| Compound | Space group | System | Method | Remark | Result |
|---|---|---|---|---|---|
| (100)-oriented PdZn₃ surface | I4/mmm, #139 | film thickness 9.4 Å | HSE06 | doubtful: it includes the strain energy of another functional's geometry | surface energy 1.1 J/m2 |
| BaAg2Bi2 | P21/m | - | PET-OMat-S (machine-learned potential) | - | V/N 30 Å³/atom |
| (001)-oriented lanthanum monoxide surface | I4̄3m, #217 | film thickness 11.1 Å | PBEsol | - | E_vac − E_F 2.5 eV |
| (112̄0)-oriented MgPbSe₂ surface | R3m, #160 | film thickness 6.0 Å | r2SCAN | - | ionization potential 5.2 eV |